Computed values

formula; symmetry; functional; calculated minimum direct band gap [eV]; calculated SOC-corrected band gap [eV]
BiIrO₆Sc; P-31c; DFT (r2SCAN); 0.16; 0.00